DFT results

1. Si dangling bond back-bonded to two C and one O near the SiO2/3C-SiC(001) interface, 0.7 Å into the 3C-SiC from interface 1: DFT-HSE06 (remark: one site in one model) net spin moment (charge state -1) 0.00 μB, length of the Si atom's shortest bond, to O (charge state -1) 1.737 Å, intrinsic atomic orbital (IAO) charge of the Si atom (charge state -1) 0.59 e